Calculated properties

With DD-PBE0 on HSE06 geometries, we obtain for Co on Zr's site in monoclinic ZrO2 (P21/c) (charge +2, spin 5/2, about C1 symmetry, nucleus: Zr with 7 O at 2.02 to 2.28 Å, 3.93 Å from the atom with the most spin) (remark: hardly checked against measurements for such a metal; a lower, rearranged state exists; the ground state is unsure; the isotropic part lacks core polarization) an axial ⁹¹Zr hyperfine coupling b (A∥ = a + 2b) of -0.14 MHz.